Simulation summary

Task: estimate the hybrid DFT (HSE06) result for O vacancy close to the GaN(0001)/Al2SiO5 interface (2.6 Å into the amorphous Al2SiO5 from interface 1, the Ga face, (0001), of GaN against Al2SiO5, at a site bonded to 2 Si) (remark: one site in one model).
Answer: net spin moment (charge state +1) 1 μB, shortest distance across the vacancy, Si-Si (charge state +1) 3.74 Å and largest Hirshfeld spin of one atom, on Si (charge state +1) 0.61 μB

Q: What does DD-r2SCAN give for molybdenum at the titanium position in rutile TiO2 (net spin 1 μB at charge +1 and 2 μB at charge 0) (remark: depends on the cell's size; such values missed their lab check)?
A: The relaxation energy (charge +1, from the geometry of charge 0) is 0.88 eV, the Huang Rhys factor (charge +1, from the geometry of charge 0) is 25, the effective phonon energy (charge +1, along the +1/0 configuration coordinate) is 28 meV, the relaxation energy (charge 0, from the geometry of charge +1) is 0.83 eV, the Huang Rhys factor (charge 0, from the geometry of charge +1) is 26 and the effective phonon energy (charge 0, along the +1/0 configuration coordinate) is 25 meV.

Q: What does PBEsol ΔSCF on r2SCAN+rVV10 geometries give for a surface O atom (bonded to 3 In, and to Si of the adsorbate; 0.2 Å above the adsorbate-free surface's top heavy atom) beside reacted SiF4 (split into F3Si (on O) and F (on In)) on uncovered (111) face of In2O3 in its bixbyite form (coverage 0.56 per nm²) (remark: its lab check passed, but had no case like this; other products may be lower)?
A: The core-level O 1s binding energy (from the vacuum level of the adsorbate-free surface, calibrated to one measured line) is 536.80 eV and the core-level O 1s binding-energy shift (relative to the substrate's own line) is 1.69 eV.

Q: What does r2SCAN+rVV10 on rev-vdW-DF2 geometries give for an ordered monolayer of the thiol C7H8S (R-SH → RS* + ½ H2, R = benzyl) on bare NiAl(110) (3.46 molecules per nm², 2 per cell) (remark: not checked against measurements)?
A: The reaction energy per molecule (from the uncoated surface and the gas, negative if favourable) is -1.63 eV and the work function of the uncoated surface is 4.86 eV.

Q: What does DFT (r2SCAN) give for an In atom (bonded to 6 O; 3.98 Å from the defect) at an O vacancy holding two H (charge +2; as one H on metal and a hydroxyl; the missing O was bonded to 2 In and 1 Ga; nearest metals Ga at 1.7 Å, In at 2.3 Å, In at 2.9 Å, In at 3.3 Å and Zn at 3.4 Å) in amorphous 3:1:1 indium-gallium-zinc oxide (remark: not checked against measurements; a learned potential made the glass; includes a lasting rearrangement of the glass; without the cell's charged background, about 0.2 eV higher per unit of positive charge; with the core hole its sign may differ)?
A: The initial-state In 1s binding-energy shift (relative to its element's mean in the defect-free film) is 0.36 eV and the initial-state In 1s binding-energy shift (relative to the same atom without the defect) is -0.09 eV.

Q: What does DD-PBE0 on HSE06 geometries give for scandium at the silicon position adjacent to arsenic at the silicon position in 4H-SiC (4H polytype, charge +1, spin 1/2, on the hexagonal site of Si and the quasi-cubic site of Si, about Cs symmetry, nucleus: Sc with 5 C at 2.09 to 2.89 Å, part of the defect, 2.16 Å from the atom with the most spin) (remark: not checked against measurements)?
A: The quadrupole coupling eQVzz/h of ⁴⁵Sc is 16.1 MHz.

Q: What does optB86b-vdW on r2SCAN geometries give for hafnium diffusion via vacancies in Ta2C (P-3m1, #164) (on Ta's site, paired with a vacancy of Ta) (remark: not checked against measurements)?
A: The solute-vacancy binding energy (positive if they attract) is 0.22 eV.

Q: What does r2SCAN+rVV10 give for initially bare Ag(111), after adsorbing 20.8 F per nm² (0.86 nm² cell) (remark: a rebuilt layer, which a real surface needn't reach; from a provisional projection)?
A: The mean ICOHP of the intact back bonds to Ag before the modification (surface Ag bonded to 3 F of the added atoms) is -0.60 eV and the mean ICOHP of the intact back bonds to Ag after the modification (surface Ag bonded to 3 F of the added atoms) is -0.58 eV.

Q: What does DFT (r2SCAN) give for Au_i in amorphous Ni55W45 (relaxed from the largest voids, mean over sites) (remark: not checked against measurements; a learned potential made the glass; other atoms move most in some hops)?
A: The solution energy at the easiest hop's saddle (against bulk Au) is 3.00 eV.

Q: What does DFT (r2SCAN) give for fluorine at the oxygen position adjacent to fluorine at the oxygen position in cubic Sc2O3 (Ia-3, #206) (charge 0, atom: F with 4 Sc at 2.06 to 2.66 Å, 1 F at 2.35 Å and 2 O at 2.59 to 2.66 Å, part of the defect)?
A: The Bader charge of F (ground state) is -0.82 e.

Task: estimate the LAK on r2SCAN geometries result for GaN (space group P63mc) doped with 1.2×10²¹ cm⁻³ Sn (2.78% of the N sublattice) (periodic array of neutral dopants, at the undoped r2SCAN lattice, no spin-orbit coupling) (remark: not checked against measurements).
Answer: calculated change in the band gap on doping (between the host-like band edges) 0.179 eV

Q: What does HISS + one-dimensional multiphonon theory with HSE06 coupling give for a sulfur vacancy in 2H-WS2 (net spin 0 μB at charge 0 and 1 μB at charge -1) (remark: from an extrapolated curve; other routes probably dominate; such values missed their lab check badly, and real capture can be far faster)?
A: The direct multiphonon capture cross-section at 300 K (electron capture at charge 0) is 5.6e-22 cm².

Task: estimate the hybrid DFT (HSE06) result for S on Si's site near the interface of pseudomorphic Si0.75Ge0.25 on Si(001) (2.1 Å into the Si from interface 1, at a site bonded to 4 Si) (remark: one site in one model; this method missed its lab check).
Answer: transition level above valence band of Si (+1/0) 0.95 eV and transition level below conduction band of Si (+1/0) 0.17 eV

Task: estimate the rev-vdW-DF2 result for Ni(dmap)2 adsorbed on Ni/Si-terminated NiSi(111) (dmap: 1-dimethylamino-2-propoxide) (remark: some starts fell apart, so it may be short-lived).
Answer: Ni-O bond length within the adsorbate 2.18 Å

Q: What does PBEsol ΔSCF on r2SCAN+rVV10 geometries give for a C atom (in C9H24HfN3; bonded to 3 H and N; one of 3 alike) of the adsorbed product of the step N-H* + Hf(NEtMe)4 → N-Hf(NEtMe)3* + HNEtMe on Si(100)-(2×1), with one NH2 and one H on each dimer, and every NH2 on the same side of the row (coverage 0.85 per nm²) (remark: not checked against measurements; the product may have lower forms)?
A: The core-level C 1s binding-energy shift (relative to C bonded to 3 H and N in gaseous Hf(NEtMe)4, a mean over 4 such atoms) is -1.15 eV.

Q: What does PBE0-D3(BJ)/SMD//B3LYP-D4 give for the splitting of Si(GeH3)2(OH)-GeH3 (model cluster for SiGe) at its Si–Ge bond by the OH⁻ anion together with the N(CH3)4⁺ cation in aqueous medium (3 further explicit waters, etchant at 1 mol/L, its parts already together, associative path) (remark: this method missed its lab check)?
A: The Gibbs energy of the reactant complex relative to the separated reactants (25 °C) is -23.2 kJ/mol, the Gibbs energy of the first transition state relative to the separated reactants (Si-O forms, 25 °C) is 38.7 kJ/mol, the Gibbs energy of the first intermediate relative to the separated reactants (adduct, 25 °C) is 7.4 kJ/mol, the Gibbs energy of the second intermediate relative to the separated reactants (with the bond broken and a new group on the center, 25 °C) is -22.2 kJ/mol, the Gibbs energy of the third transition state relative to the separated reactants (H transfer, 25 °C) is -11.4 kJ/mol and the Gibbs energy of the product complex relative to the separated reactants (25 °C) is -72.2 kJ/mol.